With DFT-r2SCAN, we obtain for rhombohedral C3 Si2 Zr5 (#166) (P = 12 GPa) (remark: doubtful: the average over energy may be far from the value at the Fermi level itself, and can even change the other way) a near-Fermi-level density of states (DOS, window half-width ≈ 0.2 eV) of 0.294 states/eV per atom.
Calculations on hexagonal S2 Sn1 Zn1 (#187) with rev-vdW-DF2 yield a mean atomic volume of 27.3 Å³/atom.